Formula & Symmetry & Functional & G_VRH [GPa] & Modulus of elasticity (Hill average) [GPa] & Elastic modulus C11 [GPa] & Elastic modulus C12 [GPa] & Elastic modulus C13 [GPa] & Elastic modulus C33 [GPa] \\
\hline
MgCo3Al2 & P4/mmm, No. 123 & PET-OMat-S (machine-learned potential) & 94.97 & 232.1 & 243.3 & 94.14 & 88.76 & 222.1 \\